HSE06 hybrid DFT gives AuCu4(110) surface [I4/mmm] (3.8 Å film) a calculated VBM–CBM gap of 0.00 eV.
PET-OMat-S (machine-learned potential) gives L12 TiCo3(311) surface (6.4 Å film) a surface formation energy of 2.57 J m-2.